gas-phase addition pathway from MoO₂I₂ + BH₃ to MoH(O)(BH₂O)I₂ / PW6B95-D3(BJ)//ωB97X-D3(BJ) (remark: not checked against measurements; one step's saddle wasn't found in DFT) / ΔHTS (298 K, singlet, step 2 of 2, vs. separated reactants): -68.8 kJ mol⁻¹
the aqueous oxidation of the Si-Ge bond of Si(GeH3)2(OH)-GeH3 (a cluster model of SiGe) by peracetic acid, 3 further explicit waters, etchant at 1 mol/L, multistep oxidation / ωB97M-V/C-PCM//B3LYP-D4 (remark: this method missed its lab check; ωB97M-V's barriers for Ge and SiGe are far above those from measured etch rates) / ΔG‡ at 25 °C (maximum rise in G from the reactants or any prior minimum): 93.1 kJ mol⁻¹ / decadic logarithm of the Eyring–Polanyi rate per bond in s⁻¹ at 25 °C with etchant at 1 mol dm⁻³: -3.5
isolated Cl⁰–Tc⁰ atom pair, lowest electronic state found, relative to the separated-atom limit / scalar-relativistic PBE0 (remark: not checked against measurements) / potential energy of interaction with the atoms 0.6 Å apart: 767.4 eV / potential energy of interaction with the atoms 0.7 Å apart: 468.1 eV / potential energy of interaction with the atoms 0.8 Å apart: 291.0 eV / potential energy of interaction with the atoms 0.9 Å apart: 177.7 eV / potential energy of interaction with the atoms 1 Å apart: 109.2 eV / potential energy of interaction with the atoms 1.1 Å apart: 68.78 eV
loss of a C atom from CCHCCHC* to the Ru(101̄1) surface, leaving CHCCHC* + C* / harmonic transition-state theory on optB88-vdW//rev-vdW-DF2 (remark: the same calculation in rev-vdW-DF2 missed its lab check on barriers) / base-10 logarithm of the forward reaction rate constant in s⁻¹ at 200 °C: 7.4 / base-10 logarithm of the forward reaction rate constant in s⁻¹ at 300 °C: 8.4 / base-10 logarithm of the forward reaction rate constant in s⁻¹ at 400 °C: 9.1 / log10(k_rev/s⁻¹) at 300 °C, per site at unit coverages: 1.7
4-atom Al nucleus on a W(110) substrate, most stable isomer lying flat on the surface / r2SCAN+rVV10 / min. d(Al–Al), intracluster: 2.70 Å / nearest-neighbour distance to surface W: 2.62 Å / sum of the Bader charges of the cluster atoms: 2.60 e / Σm_Hirshfeld over the cluster atoms (spin only): 0.0 Bohr magnetons / adhesion energy from a single-point free-cluster reference at the supported geometry (positive if bound): 12.16 eV
m-hafnium oxide, Mn-on-Hf substitution, charge +2, spin 5/2, about C1 symmetry, nucleus: Mn with 6 O at 1.83 to 2.05 Å, part of the defect and with the most spin / r2SCAN on HSE06 geometries (remark: transition-metal guests' couplings missed their lab check; the orbital term is left out, and may be large) / A_iso(⁵⁵Mn): -70.1 MHz / dipolar part T of the ⁵⁵Mn hyperfine interaction (A∥ = a_iso + 2T): 3.43 MHz
ferroelectric lithium niobate [R3c], Ce-on-Li substitution / G₀W₀@r2SCAN + r2SCAN relaxation energies (remark: less sure for a partly filled d or f shell; the host's gap is unsure; a doubtful quasiparticle; not converged with the cell's size; not checked against measurements) / triple donor level (2+/3+) above Ev: 3.11 eV
gas-phase reaction Ru(Me-amd)2(CO)2 → RuH(Me-amd)(CO)2 + CH3NC(CH3)NCH2, Me-amd: N,N'-dimethylacetamidinate / ωB97M-V//PBE0-D3(BJ) (remark: this method missed its lab check on main-group barriers; the saddle lies below the separated products; a bond opens before this saddle, over an unknown barrier) / single-step activation enthalpy at 298 K: 126.8 kJ mol⁻¹
clean CoSi₂(111) surface with Si-Co-Si trilayer termination, full inhibitor layer of butanethiol (bound by BuSH → C4H9S* + H*), lateral cell area 1.10 nm², 3.6 molecules per square nanometre / RPBE//r2SCAN+rVV10 (remark: r2SCAN+rVV10 missed its lab check on layers' densities and losses) / mean ΔE_rxn per molecule: -0.59 eV / reaction energy for re-adsorption of the most weakly bound molecule: 0.10 eV
amorphous mixed oxide of indium, gallium and zinc in the atomic proportions 2:1:1, O atom (bonded to 3 Ga; 2.75 Å from the defect) at an O vacancy (charge +2; the missing O was bonded to 1 In, 2 Ga and 1 Zn; nearest metals Ga at 2.1 Å, Ga at 2.2 Å, In at 2.7 Å, Ga at 3.0 Å and Zn at 3.1 Å) / r2SCAN (remark: not checked against measurements; a learned potential made the glass; includes a lasting rearrangement of the glass; without the cell's charged background, about 0.2 eV higher per unit of positive charge; with the core hole its sign may differ) / O 1s binding energy shift in the initial-state approximation, relative to the O mean in the pristine film: 0.63 eV / defect-induced initial-state shift in the O 1s binding energy of the same atom: 0.24 eV
antiparallel bilayer HfS₂ with AbC AcB stacking, compressive normal stress of 1 GPa across the layers, letters run bottom to top, capital letters denote anions / HSE06 on r2SCAN+rVV10 geometries (remark: not checked against measurements) / E_VBM(Γ) − E_vac (top side): -6.974 eV / fraction of the VBM state localized on layer 1 from the bottom: 60 % / fraction of the VBM state localized on layer 2 from the bottom: 40 % / conduction band minimum at M relative to the top vacuum level: -4.941 eV / layer 1 contribution to the CBM (layers counted from the bottom): 36 % / layer 2 contribution to the CBM (layers counted from the bottom): 64 %
polar orthorhombic (Pca21) ZrO2 with Mg on 3.12% of the cation sites and compensating vacancies on 1.56% of the O sites, (001) film at 0% biaxial strain, one quasi-random Zr31MgO63 cell, single domain, axis 1 the long one and 3 along the polarization as counted from fluorite / r2SCAN+rVV10 (remark: not checked against measurements) / e33: -1.47 C m⁻² / e31: -1.48 C m⁻² / e32: -1.83 C m⁻² / e15: -0.24 C m⁻² / e24: 0.71 C m⁻²